DFT results

optB88-vdW//rev-vdW-DF2 predicts that the reaction CH2NH* → CHNH* + H* on Si/Ti-terminated C54-TiSi2(131) (axes a < b < c) (remark: not checked against measurements) has a ΔE_r (each adsorbed species calculated separately) of 0.17 eV.
rev-vdW-DF2 on r²SCAN+rVV10 geometries predicts that the reaction Si-C + H2O → Si-OH + H-C of one molecule with one Si-C bond in amorphous SiBCN with 8% H (modelled as Si28B24N54C8H10) (at one 1.93 Å bond picked for a low transition state, with the attacked Si bonded to 3 N and 1 C, and the leaving C to 2 B and 2 Si at angles of 95°, 112° and 129° to the bond) (remark: the same calculation in r2SCAN+rVV10 missed its lab check on reaction energies; the glass is a bond-switching model; this glass's gap and easiest reactions may be those of defects) has a reaction energy ΔE referenced to the isolated molecule and the bare glass, negative if favorable of -0.92 eV.
optB88-vdW//rev-vdW-DF2 gives the SiClCH₂CHCH₂* → SiCH₂CHCH₂* + Cl* step on the Ni-terminated δ-Ni₂Si(100) slab (axes b < a < c) (remark: not checked against measurements) a ΔE_r (each adsorbed species calculated separately) of -0.16 eV.
rev-vdW-DF2 predicts that the reaction Ni(CH3C(O)CHC(CH2)O)(acac)* → Ni(acac)* + CH3C(O)CHC(CH2)O* on Ni(111) (acac: acetylacetonate) (remark: this method puts whole depositions too far uphill) has a ΔE_r (each adsorbed species calculated separately) of 0.56 eV.
optB88-vdW//rev-vdW-DF2 predicts that *SiHCH₂CHCH₂ → *SiCH₂CHCH₂ + *H on NiSi₂(111) (Si-terminated) (remark: not checked against measurements) has a ΔE_r (each adsorbed species calculated separately) of 0.12 eV.
rev-vdW-DF2//r²SCAN+rVV10 gives the reaction HfCp(NMe2)3 → Hf(C5H5)(NMe2)2* + NMe2* (HfCp(NMe2)3 = (cyclopentadienyl)tris(dimethylamido)hafnium) at a full inhibitor layer of ethanol (bound by EtOH → C2H5O* + ½ H2; 4.7 per nm²) on bare Cu(111) (1.48 nm² cell) (remark: not checked against measurements; a surface atom is drawn up, over an unknown barrier; includes a rearrangement of the surface; the inhibitors move aside, over an unknown barrier) an adsorbed-product state energy with respect to the isolated reactants of 0.46 eV.
r²SCAN+rVV10//rev-vdW-DF2 predicts that the reaction Ru(chd)(CO)* → Ru(chd)* + CO* on Ru(0001) (chd: 1,3-cyclohexadiene) (remark: this method puts whole depositions too far uphill) has a ΔE_r (each adsorbed species calculated separately) of 0.17 eV.
r²SCAN+rVV10//rev-vdW-DF2 gives the reaction AlH2(Cp)* → AlH(Cp)* + H* on Al/Co-terminated CoAl(110) (remark: this method puts whole depositions too far uphill; the slab's lower magnetic state isn't used) a ΔE_r (each adsorbed species calculated separately) of -0.09 eV.
rev-vdW-DF2 predicts that the reaction SiCl2F2* → SiCl2F* + F* on Si-terminated IrSi(011) (axes b < a < c) (remark: not checked against measurements) has a ΔE_r (each adsorbed species calculated separately) of -1.46 eV.
r²SCAN+rVV10//rev-vdW-DF2 gives *CH₂ → *CH + *H on CoSi₂(111) (Si-terminated) (remark: not checked against measurements) a ΔE_r (each adsorbed species calculated separately) of 0.64 eV.
rev-vdW-DF2//r²SCAN+rVV10 gives the reaction O-[C3H9Si]* + MoO2Cl2 → O-MoO2Cl* + [C3H9Si]Cl at a full inhibitor layer of (dimethylamino)trimethylsilane (bound by SiMe3(NMe2) + H* → SiC3H9* + C2H7N; 3.4 per nm²), less one molecule per cell, on amorphous InGaZnO4 with 6.9 OH per nm² (1.16 nm² cell) (remark: not checked against measurements; one patch of a glass that a learned potential made; other bonds change too; the slab has a lower form) an adsorbed-product state energy with respect to the isolated reactants of -0.69 eV and a net reaction energy with reactants and products at infinite separation of -0.33 eV.
RPBE//rev-vdW-DF2 gives the reaction Rh(acac)(CO)* → Rh(CO)* + acac* on Si-terminated MnP-type RhSi(011) (axes b < a < c) (acac: acetylacetonate) (remark: this method puts whole depositions too far uphill) a ΔE_r (each adsorbed species calculated separately) of 0.43 eV.
HSE06-D3(BJ)//r²SCAN+rVV10 predicts that the reaction Mo(cht)(CO)3 → Mo(cht)(CO)2* + CO (Mo(cht)(CO)3 = tricarbonyl(cycloheptatriene)molybdenum) at a full inhibitor layer of acetic acid (bound by AcOH + OH* → C2H3O2* + H2O; 3.4 per nm²), less one molecule per cell, on a-SiO₂ with an OH site density of 4.1 sites/nm² (slab cell with a surface area of 1.45 nm²) (remark: not checked against measurements; one patch of a glass that a learned potential made; the slab has a lower form) has a net reaction energy with reactants and products at infinite separation of 1.03 eV.
ωB97M-V//r²SCAN+rVV10 predicts that the ligand transfer F* + BBr3 → Br* + BFBr2, which hands Br to a top Hf atom (originally bonded to 5 F and 3 O) on fluorinated (1̄11)-oriented slab of monoclinic HfO₂ with 18.3 × 10¹⁴ fluorine atoms per cm² (A = 1.31 nm² per surface cell) (remark: not checked against measurements; a surface atom is also pulled from its site; the product has a lower form; the starting site has a lower form; the surface is metastable, as it has a lower form) has a reaction energy ΔE = E(separated products) − E(separated reactants) of 0.42 eV and an E_des(product) of 0.63 eV.
RPBE//rev-vdW-DF2 predicts that decomposition of adsorbed Ni(CO)₃ to adsorbed Ni(CO)₂ and adsorbed CO on Al/Ni-terminated NiAl(110) (remark: this method puts whole depositions too far uphill) has a ΔE_r (each adsorbed species calculated separately) of -0.12 eV.
optB88-vdW//rev-vdW-DF2 predicts that the reaction Hf(N(CH3)2)2(NH)* → Hf(N(CH3)2)(NH)* + N(CH3)2* on Hf/N-terminated HfN(100) (remark: this method puts whole depositions too far uphill; the program warned about an electronic state) has a ΔE_r (each adsorbed species calculated separately) of 0.46 eV.
rev-vdW-DF2 gives CH₂N* dissociation to CH₂* + N* on the (110) face of the γ phase of TiAl, Al-terminated (remark: not checked against measurements) a ΔE_r (each adsorbed species calculated separately) of -1.06 eV.
optB88-vdW//rev-vdW-DF2 gives the reaction SiHF* → SiH* + F* on Ir(111) (remark: not checked against measurements) a ΔE_r (each adsorbed species calculated separately) of 1.14 eV.
rev-vdW-DF2 gives the reaction CH3NCH* → CH3N* + CH* on Si-terminated HfSi(210) (axes b < c < a) (remark: not checked against measurements) a ΔE_r (each adsorbed species calculated separately) of -0.93 eV.
RPBE//rev-vdW-DF2 gives *SiFI₃ → *SiI₃ + *F on Mo₃Si(110) (Si-terminated) (remark: not checked against measurements) a ΔE_r (each adsorbed species calculated separately) of -0.30 eV.
r²SCAN+rVV10 predicts that the reaction O-H* + Hf(NEtMe)4 → O-Hf(NEtMe)3* + HNEtMe (first ligand exchange) on Ge(100)-(2×1), with one OH and one H on each dimer, and every OH on the same side of the row (1.28 nm² cell) (remark: not checked against measurements) has a net reaction energy including product desorption, from separated reactants to separated products of -1.63 eV, a best-site reaction energy including product desorption, from separated reactants to separated products (best of the sites found) of -1.68 eV, an E(adsorbed products) − E(separated reactants), before desorption of -2.33 eV and an energy required to desorb the gaseous product of 0.70 eV.
rev-vdW-DF2 gives the reaction Rh(EtCp)(chd)* → Rh(cyclo[C(CHCH3)CHCHCHCH])(chd)* + H* on Rh(111) (chd: 1,3-cyclohexadiene) (remark: this method puts whole depositions too far uphill) a ΔE_r (each adsorbed species calculated separately) of -2.14 eV.
optB88-vdW//r²SCAN+rVV10 gives the reaction [C5H7O2]* + HfCl4 → Cl* + [C5H7O2]HfCl3* at a full inhibitor layer of acetylacetone (enol) (bound by Hacac → C5H7O2* + ½ H2; 2.7 per nm²) on clean (110) surface of tungsten (slab cell with a surface area of 1.48 nm²) (remark: not checked against measurements) an adsorbed-product state energy with respect to the isolated reactants of -0.04 eV.
rev-vdW-DF2 gives *C₂H₄ → *CH₂CH + *H on Mo₅Si₃(110) (Si-terminated) (remark: not checked against measurements) a ΔE_r (each adsorbed species calculated separately) of 0.18 eV.